Simulation summary

We ran r²SCAN on trigonal Fe7Co2 [#164] and found that its largest atom-resolved magnetic moment is 2.89 μB, its μ_0M_s is 2.49 T, its abs(P(EF)) is 23 % and its lowest energy among non-FM spin configurations, referenced to FM is 150 meV per magnetic atom.
We ran r²SCAN on Ti18C15N [C2/m] and found that its calculated electronic band gap is 0.00 eV.
When neutral V_Mg in orthorhombic Mg5Au2Cd4 [#55] is calculated with r²SCAN, the change in total cell magnetization due to one vacancy is 0.00 μB.
We ran r²SCAN on monoclinic Ba4ZnO [#12] and found that its largest atom-resolved magnetic moment is 0.06 μB, its μ_0M_s is 0.00 T and its abs(P(EF)) is 0.00 %.
When Ni3Si4 [R-3m] (compare: mixture) is calculated with DFT-LDA, the V0 (LDA) is 12.40 Å^3/atom and the LDA-calculated formation enthalpy ΔHf at 0 K is -0.503 eV/atom.
When BaW31 [Fm-3m] is calculated with GGA-PBEsol, the G is 146 GPa and the Young's modulus of elasticity is 377 GPa.
We ran B3LYP on triclinic Cu8Sn3TaS12 [#1] and found that its net magnetization is 0.04 μB per atom.
We ran r²SCAN on tetragonal Ta4Nb4Mo (301) [#139] and found that its surface energy γ is 2.45 J/m^2.